Q: What does MACE-MPA-0 (machine-learned potential) give for Sc3LaB in Pm-3m?
A: The bulk modulus B_0 is 54 GPa.